Computed values

r2SCAN predicts that a selenium-for-oxygen substitution (Se(O)) in β-Ga₂O₃ (threefold (two octahedral Ga neighbors) O site, charge +2, Se relaxed off the site) has an on-site force constant of Se (softest direction) of 10.7 eV/Å², an on-site force constant of Se (intermediate direction) of 19.6 eV/Å² and an on-site force constant of Se (stiffest direction) of 20.5 eV/Å².